[transition-state theory on r2SCAN+rVV10] Si(110), with one F on each top Si atom, etch step F2(g) → F (on the site's neighbour Si) + F (on the site's own Si), with the surface's Si-Si parted (the first reaction of F2 near the Si-Si back bond of (*Si)(*SiF)2SiF), 1.25 nm² cell (remark: this method missed its lab check on barriers; another bond may react more easily): log10 of the elementary-step rate per free surface site in s⁻¹ from the gas at p = 1 Torr and T = 25 °C = 3.4, log10 of the elementary-step rate per free surface site in s⁻¹ from the gas at p = 1 Torr and T = 250 °C = 3.5, log10 of the elementary-step rate per free surface site in s⁻¹ from the gas at p = 1 Torr and T = 600 °C = 3.7, log₁₀ of the surface reaction rate constant k (s⁻¹) from the adsorbed state at 25 °C = 10.3, log₁₀ of the surface reaction rate constant k (s⁻¹) from the adsorbed state at 250 °C = 11.1
[transition-state theory on HSE06-D3(BJ)//r2SCAN+rVV10] bare InP(110), etch step CHF3(g) → CHF2 (on 1 P) + F (on 1 In) (CHF3 breaking its C-F bond), 1.47 nm² cell (remark: not checked against measurements): log10 of the gas-surface reaction rate per open site in s⁻¹ at 1 Torr and 25 °C, gas phase as the initial state = -18.4, log10 of the gas-surface reaction rate per open site in s⁻¹ at 1 Torr and 250 °C, gas phase as the initial state = -9.8, log10 of the gas-surface reaction rate per open site in s⁻¹ at 1 Torr and 600 °C, gas phase as the initial state = -4.9, log10 k (k in s⁻¹) at 25 °C, starting from the adsorbed state = -13.0, log10 k (k in s⁻¹) at 250 °C, starting from the adsorbed state = -2.4, log10 k (k in s⁻¹) at 600 °C, starting from the adsorbed state = 3.2
[transition-state theory on r2SCAN+rVV10] α-cristobalite SiO2(101) at a single-silanol coverage of 4.9 groups/nm², etch step (*O)3Si(NH2) + HCl(g) → (*O)3SiCl + NH3(g) (HCl replacing NH2), 1.63 nm² slab model (remark: this method missed its lab check on barriers; a higher saddle may lie on the way; the saddle covers only a later part of the step): log10 of the elementary-step rate per free surface site in s⁻¹ from the gas at p = 1 Torr and T = 250 °C = 2.1, log10 of the elementary-step rate per free surface site in s⁻¹ from the gas at p = 1 Torr and T = 600 °C = 2.4, log₁₀ of the surface reaction rate constant k (s⁻¹) from the adsorbed state at 25 °C = -0.1, log₁₀ of the surface reaction rate constant k (s⁻¹) from the adsorbed state at 250 °C = 5.7, log₁₀ of the surface reaction rate constant k (s⁻¹) from the adsorbed state at 600 °C = 8.9
[transition-state theory on ωB97M-V//r2SCAN+rVV10] H-covered Ge(001)-2×1, reaction SiHCl3(g) + H* → SiHCl2* + HCl(g) (exchange with a surface group; the two bonds swap partners) at a surface Ge atom, lateral cell area of 2.56 nm² (remark: not checked against measurements): common logarithm of the barrier-crossing frequency per free site, in s⁻¹, from the gas at 1 Torr and 300 °C = -12.1, common logarithm of the barrier-crossing frequency per free site, in s⁻¹, from the gas at 1 Torr and 400 °C = -9.9, common logarithm of the barrier-crossing frequency per free site, in s⁻¹, from the gas at 1 Torr and 500 °C = -8.3, log10 k (s⁻¹) for barrier crossing from the adsorbed state, 300 °C = -4.1, log10 k (s⁻¹) for barrier crossing from the adsorbed state, 400 °C = -1.6, log10 k (s⁻¹) for barrier crossing from the adsorbed state, 500 °C = 0.3
[transition-state theory on r2SCAN+rVV10] a-Si2N2O (1.7 NH2 nm⁻², 3.4 OH nm⁻², 3.4 NH nm⁻²), etch step (*N)(*O)2Si(OH) + H2O(g) → (*O)2Si(OH)2 + *NH (H2O breaking the Si-N back bond), Si center with bond distances of 1.62, 1.63 and 1.63 Å to O and 1.71 Å to N before reaction, 1.71 Å bond cleaved, 1.18 nm² simulation cell (remark: this method missed its lab check on barriers; a higher saddle may lie on the way; its edge-sharing tetrahedra may be unusually reactive; one patch of a glass that a learned potential made; one site of one small amorphous model; the surface is metastable, as it has a lower form): log10 of the elementary-step rate per free surface site in s⁻¹ from the gas at p = 1 Torr and T = 250 °C = -5.6, log10 of the elementary-step rate per free surface site in s⁻¹ from the gas at p = 1 Torr and T = 600 °C = -2.5, log₁₀ of the surface reaction rate constant k (s⁻¹) from the adsorbed state at 25 °C = -15.2, log₁₀ of the surface reaction rate constant k (s⁻¹) from the adsorbed state at 250 °C = -3.1, log₁₀ of the surface reaction rate constant k (s⁻¹) from the adsorbed state at 600 °C = 3.4
[transition-state theory on r2SCAN+rVV10] clean GaAs(111)B-2×2, reaction CBr4(g) → CBr3* + Br* (dissociative adsorption) at two atoms of one trimer (bare As and bare As), 1.66 nm² cell (remark: this method missed its lab check on barriers; a structure isn't fully relaxed; the path was followed in a higher electronic state): common logarithm of the barrier-crossing frequency per free site, in s⁻¹, from the gas at 1 Torr and 400 °C = -4.5, common logarithm of the barrier-crossing frequency per free site, in s⁻¹, from the gas at 1 Torr and 550 °C = -3.2, common logarithm of the barrier-crossing frequency per free site, in s⁻¹, from the gas at 1 Torr and 700 °C = -2.3, log10 k (s⁻¹) for barrier crossing from the adsorbed state, 400 °C = 3.3, log10 k (s⁻¹) for barrier crossing from the adsorbed state, 550 °C = 5.1, log10 k (s⁻¹) for barrier crossing from the adsorbed state, 700 °C = 6.4
[transition-state theory on r2SCAN+rVV10] hydrogen-passivated Si0.5Ge0.5(100)-2×1 surface with a single H bonded to every dimer atom, etch step (*Ge)(*Si)Ge(OH)2 + H2O(g) → (*Si)Ge(OH)3 + *GeH (H2O breaking the Ge-Ge back bond; once the site has reacted with 1 H2O), at the Ge that loses its 2.44 Å bond, starting from O at 1.79 and 1.80 Å, Si at 2.40 Å and Ge at 2.44 Å, 1.22 nm² surface cell (remark: this method missed its lab check on barriers; one random arrangement of the alloy): log10 of the elementary-step rate per free surface site in s⁻¹ from the gas at p = 1 Torr and T = 25 °C = -15.7, log10 of the elementary-step rate per free surface site in s⁻¹ from the gas at p = 1 Torr and T = 250 °C = -8.0, log10 of the elementary-step rate per free surface site in s⁻¹ from the gas at p = 1 Torr and T = 600 °C = -3.8, log₁₀ of the surface reaction rate constant k (s⁻¹) from the adsorbed state at 25 °C = -12.8, log₁₀ of the surface reaction rate constant k (s⁻¹) from the adsorbed state at 250 °C = -1.9, log₁₀ of the surface reaction rate constant k (s⁻¹) from the adsorbed state at 600 °C = 3.9
[transition-state theory on RPBE//r2SCAN+rVV10] bare α-Al2O3(0001), etch step NF3(g) → F (on 1 Al) + NF2 (on 1 O), with the surface's O-Al and O-Al formed (NF3 breaking its N-F bond), 1.37 nm² cell (remark: not checked against measurements; a lower path may exist): log10 of the gas-surface reaction rate per open site in s⁻¹ at 1 Torr and 25 °C, gas phase as the initial state = -2.2, log10 of the gas-surface reaction rate per open site in s⁻¹ at 1 Torr and 250 °C, gas phase as the initial state = -0.3, log10 of the gas-surface reaction rate per open site in s⁻¹ at 1 Torr and 600 °C, gas phase as the initial state = 0.9
[transition-state theory on HSE06-D3(BJ)//r2SCAN+rVV10] β-ZrF4(100) decorated with a single ZrF4 unit, ligand transfer F* + AlCl(CH3)2 → CH3* + AlFCl(CH3), which hands CH3 to the added Zr atom (originally bonded to 6 F), A = 1.54 nm² per surface cell (remark: r2SCAN+rVV10 missed its lab check on barriers; a higher saddle may lie on the way; a lower path may exist; a surface atom is also pulled from its site; the products lie above the transition state): log10 of the gas-surface reaction rate per open site in s⁻¹ at 1 Torr and 350 °C, gas phase as the initial state = 1.0, log10 k (k in s⁻¹) at 150 °C, starting from the adsorbed state = -2.1, log10 k (k in s⁻¹) at 250 °C, starting from the adsorbed state = 0.4, log10 k (k in s⁻¹) at 350 °C, starting from the adsorbed state = 2.1
[transition-state theory on HSE06-D3(BJ)//r2SCAN+rVV10 with a CCSD(T) cluster correction] H-saturated 4H-SiC(0001) surface, one H per top Si, reaction Si-H* + InMe3 → Si-InMe2* + CH4 (ligand exchange on a hydrogen-ended surface), lateral cell size 0.98 nm² (remark: not checked against measurements; on the hexagonally stacked one of this polytype's two terraces): common logarithm of the reaction rate in s⁻¹ per open site under 1 Torr of reactant gas at 100 °C = -19.6, common logarithm of the reaction rate in s⁻¹ per open site under 1 Torr of reactant gas at 200 °C = -15.5, common logarithm of the reaction rate in s⁻¹ per open site under 1 Torr of reactant gas at 300 °C = -12.8, common logarithm of the reaction rate in s⁻¹ per open site under 1 Torr of reactant gas at 400 °C = -10.9, log10 k for the surface reaction of the adsorbed reactant (k in s⁻¹, 100 °C) = -13.7, log10 k for the surface reaction of the adsorbed reactant (k in s⁻¹, 200 °C) = -8.2
[transition-state theory on RPBE//r2SCAN+rVV10] C(110):H diamond, reaction CH3(g) + H* → CH4(g) (abstraction by a radical) at a surface C atom, lateral cell area of 1.07 nm² (remark: r2SCAN+rVV10 missed its lab check on barriers): common logarithm of the barrier-crossing frequency per free site, in s⁻¹, from the gas at 1 Torr and 700 °C = 1.2, common logarithm of the barrier-crossing frequency per free site, in s⁻¹, from the gas at 1 Torr and 900 °C = 1.8, common logarithm of the barrier-crossing frequency per free site, in s⁻¹, from the gas at 1 Torr and 1100 °C = 2.2
[transition-state theory on HSE06-D3(BJ)//r2SCAN+rVV10] β-Si3N4(0001) (OH: 6.0/nm², NH: 6.0/nm²), reaction O-H* + WF6 → O-WF5* + HF (first ligand exchange), lateral cell size 1.50 nm² (remark: r2SCAN+rVV10 missed its lab check on barriers; a lower path may exist): common logarithm of the reaction rate in s⁻¹ per open site under 1 Torr of reactant gas at 100 °C = -7.0, common logarithm of the reaction rate in s⁻¹ per open site under 1 Torr of reactant gas at 200 °C = -5.4, common logarithm of the reaction rate in s⁻¹ per open site under 1 Torr of reactant gas at 300 °C = -4.3, common logarithm of the reaction rate in s⁻¹ per open site under 1 Torr of reactant gas at 400 °C = -3.5